DFT results

| Formula | Symmetry | Functional | Theoretical band gap Eg [eV] | measured |
|---|---|---|---|---|
| SrMn₃O₄ | Pnma, no. 62 | r2SCAN+U | 1.78 | - |
| ZrF₂ | P6₃/mmc, no. 194 | HSE06 | 2.40 | - |
| Mo2CoSn | Pmmm | r²SCAN | 0.00 | - |
| Mn₂Ir₃O₈ | P4₃32, no. 212 | r2SCAN+U | 0.00 | - |
| CoPd₅Ge₃ | Amm2, no. 38 | r²SCAN | 0.00 | - |
| AgMo(PO₄)F₂ | P2₁2₁2₁, no. 19 | r2SCAN+rVV10 | 0.41 | - |
| CaF2 | P-62m | an optimally tuned hybrid | 12.42 | CaF2 (Fm-3m): band gap 12.1 eV |
| Ti₃MnFe₂N | Fd-3m, no. 227 | PBEsol | 0.00 | - |
| C₂H₄As₄O₄ | P2₁/m, no. 11 | HSE06+D3 | 3.68 | - |
| K₄Fe₃GaO₈ | P2₁/c, no. 14 | r2SCAN+U | 3.05 | - |
| K4Mg2OsTaO6F6 | P3m1 | HSE06 | 1.30 | - |
| SrZnTe₂ | P3m1, no. 156 | r²SCAN | 0.86 | - |